DFT results

| crystal | space group | system | functional | remark | result |
|---|---|---|---|---|---|
| CsIO3 | R3m | - | r²SCAN | - | mean electronic relative permittivity 3.191; long-wavelength refractive index (mean over directions) 1.786; birefringence (extraordinary less ordinary index) -0.115 |
| BeCu2Br4 | I-42m | - | DFT-LDA | - | mean electronic relative permittivity 4.437; long-wavelength refractive index (mean over directions) 2.106; birefringence (extraordinary less ordinary index) -0.016 |
| K6Au2SeS3 | R3 | - | r²SCAN | - | mean electronic relative permittivity 3.379; long-wavelength refractive index (mean over directions) 1.838; birefringence (extraordinary less ordinary index) 0.329 |
| KScTe2 | P63/mmc | lattice fixed to that of RbScTe2 | DFT-LDA | doubtful | mean electronic relative permittivity 8.845; long-wavelength refractive index (mean over directions) 2.974 |